DFT results

Crystal  Method  Remark  Activation energy from the adsorbed reactant [eV]
CH3O(a) → CH3(a) + O(a) on the Si-terminated (111) face of CoSi2  optB88-vdW//rev-vdW-DF2  the same calculation in rev-vdW-DF2 missed its lab check  1.84
dissociation of adsorbed CHNH into adsorbed CNH and H on Si/Ti-terminated C54 TiSi2(131) (a < b < c setting)  RPBE//rev-vdW-DF2  -  0.85